Simulation summary

PBEsol+SOC run on Mo3Al in Fm-3m, on the lattice of Fe3Al finished: density of states N(E) averaged over approximately EF ± 0.2 eV = 0.514 states/eV per atom
DFT (LDA) run on cubic Cu₂NiTi in F4̄3m finished: density of states N(E) averaged over approximately EF ± 0.2 eV = 0.874 states/eV per atom, ⟨vF⟩ = 3.300 10⁵ m/s
DFT (r2SCAN) run on MgTcF6 in R-3, at 5 GPa (remark: doubtful: the average over energy may be far from the value at the Fermi level itself, and can even change the other way) finished: density of states N(E) averaged over approximately EF ± 0.2 eV = 1.939 states/eV per atom
SCAN run on orthorhombic Hf₂TaP₃ in Immm, at 3 GPa finished: density of states N(E) averaged over approximately EF ± 0.2 eV = 0.482 states/eV per atom